Simulation summary

Calculations on GaLiPdBa [R3m] with HSE06 hybrid DFT yield a lowest optical phonon at the zone centre (negative if imaginary) of 39.50 cm⁻¹.
Calculations on Ni2SrSi2 [I4/mmm] with DFT (PBEsol) yield a lowest optical phonon at the zone centre (negative if imaginary) of 121.7 cm⁻¹, a resistivity from phonons at 300 K (in the basal plane) of 23.46 μΩ cm, a resistivity from phonons at 300 K (along c) of 23.36 μΩ cm, an electron-phonon coupling constant λ of 0.545 and an electrons' mean free path at 300 K of 4.571 nm.
With DFT-LDA, we obtain for AgKC2 [P4/mmm] a lowest optical phonon at the zone centre (negative if imaginary) of 61.80 cm⁻¹.
Calculations on ZnCdMgTe3 [P1] with DFT (PBEsol) yield a lowest optical phonon at the zone centre (negative if imaginary) of 33.23 cm⁻¹, a mean electronic relative permittivity of 7.623 and a long-wavelength refractive index (mean over directions) of 2.761.